Within PET-MAD-S 1.6 (machine-learned potential), Pt5InGe (P4/mmm) is found to have a bulk modulus K of 169 GPa.

SrZrAu$_2$ (P4/mmm) (at the lattice parameters of SrZrPd$_2$) was studied in DFT (r2SCAN), where its near-Fermi-level density of states (DOS, window half-width ≈ 0.2 eV) equals 0.868 states/eV per atom.